DFT results

crystal  space group  system  theory  remark  relative enthalpy ΔH vs. the P63/m polymorph [meV per atom]
Sn₃Sb₄  I4̄3d, no. 220  3 GPa  r²SCAN  doubtful: it includes the strain energy of another functional's geometry  -67.28